Within non-SCC DFTB (tight binding), a (100) slab of stishovite (SiO2) (12.7 Å film) is found to have a surface energy per unit area of 0.88 J m⁻². In the lab, SiO2 (amorphous) shows a mean surface energy of 0.259 J/m² (296 K, surface in air, HF solution calorimetry).
Within HSEsol, TiSn3S4Te3Se (space group Cm, no. 8) is found to have a calculated bandgap of 0.00 eV.
The V_{Sn}^{0} defect in SnBiSbTe4 (space group C2/m, no. 12) (42-atom cell, from the pure elements) was studied in rVV10, where its formation enthalpy equals 1.38 eV.
The (11-20) surface of CuZnSe2 (space group R3m) (7.9 Å film) was studied in PBE, where its DOS within ~0.2 eV of EF equals 0.602 states/eV per atom.
Within PBE, Li3AgCl3Br (100) (space group I4mm, no. 107) (7.8 Å film) is found to have an E_vac − E_VBM of 5.95 eV.
The H_{i}^{0} defect in NiP2O6 (space group P-31m, no. 162) (27-atom cell, from the pure elements) was studied in PBEsol (remark: not the ground state), where its formation enthalpy equals 0.70 eV.
Within PBEsol, the V_{Ga}^{0} defect (site 4 of 4) in InGa4AlN6 (space group Cm, no. 8) (36-atom cell, from the pure elements) (remark: doubtful: it includes the strain energy of another functional's geometry) is found to have a formation enthalpy of 7.70 eV.
Sn substituting for Al (next to 3 As and 1 P) in Al3PAs2 (space group P3m1) (8.33% Sn) was studied in PBEsol (remark: doubtful), where its net μ_spin per cell equals 0.164 μB and its largest atomic spin magnetic moment equals 0.017 μB.